Calculated properties

We ran r²SCAN+U on hexagonal CsNiO2 (P6/mmm) and found that its maximum atomic magnetic moment μ_max is 0.84 μ_B, its saturation magnetic polarisation Js is 0.00 T and its magnetic energy difference ΔE = E_other − EFM (lowest-energy other order) is -3 meV per magnetic atom.

We ran r2SCAN on Fe2Ga (P-3m1) and found that its maximum atomic magnetic moment μ_max is 2.62 μ_B, its saturation magnetic polarisation Js is 1.57 T, its magnitude of the spin polarisation P at the Fermi energy is 21 % and its magnetic energy difference ΔE = E_other − EFM (lowest-energy other order) is 116 meV per magnetic atom.

We ran r2SCAN on NbRu (P4/mmm) and found that its maximum atomic magnetic moment μ_max is 0.37 μ_B, its saturation magnetic polarisation Js is 0.15 T, its magnitude of the spin polarisation P at the Fermi energy is 34 % and its magnetic energy difference ΔE = E_other − EFM (lowest-energy other order) is 6 meV per magnetic atom.

When orthorhombic Fe4O3F5 (Cmcm) is calculated with r²SCAN+U, the maximum atomic magnetic moment μ_max is 3.93 μ_B, the saturation magnetic polarisation Js is 0.09 T and the magnetic energy difference ΔE = E_other − EFM (lowest-energy other order) is -156 meV per magnetic atom.

We ran r2SCAN on tetragonal ZrV2 (I4_1/amd) (remark: the magnetic order is undecided) and found that its maximum atomic magnetic moment μ_max is 1.26 μ_B, its saturation magnetic polarisation Js is 0.00 T, its magnitude of the spin polarisation P at the Fermi energy is 0.00 % and its magnetic energy difference ΔE = E_other − EFM (lowest-energy other order) is -35 meV per magnetic atom.

We ran r2SCAN on HfTiTa3Nb3 (R-3m) (remark: the magnetic order is undecided) and found that its maximum atomic magnetic moment μ_max is 0.49 μ_B, its saturation magnetic polarisation Js is 0.06 T, its magnitude of the spin polarisation P at the Fermi energy is 6 % and its magnetic energy difference ΔE = E_other − EFM (lowest-energy other order) is 5 meV per magnetic atom.

We ran r2SCAN on hexagonal Ba6PtGeBi (P-6) and found that its maximum atomic magnetic moment μ_max is 0.06 μ_B, its saturation magnetic polarisation Js is 0.00 T, its magnitude of the spin polarisation P at the Fermi energy is 0.00 % and its magnetic energy difference ΔE = E_other − EFM (lowest-energy other order) is -6.8 meV per magnetic atom.

We ran r²SCAN+rVV10 on rhombohedral CsNaGd2S4 (R-3m) and found that its maximum atomic magnetic moment μ_max is 6.97 μ_B, its saturation magnetic polarisation Js is 0.00 T and its magnetic energy difference ΔE = E_other − EFM (lowest-energy other order) is -2 meV per magnetic atom.